First-principles data

According to SCAN, BaB3C2N [No. 5] has a magnetic moment of 0.00 Bohr magnetons per atom.